| formula | system | theory | remark | stretching force constant between Ir and Ge (the 4 nearest Ge) [eV/Å²] |
|---|---|---|---|---|
| diamond-cubic germanium | substitutional Ir atom (IrGe), charge -1 | GGA-PBEsol | rough, as its electronic state depends on the k-points; the host's gap nearly or wholly closes in this functional; the force constants are rough; sensitive to a small gap between the defect's levels | 11.2 |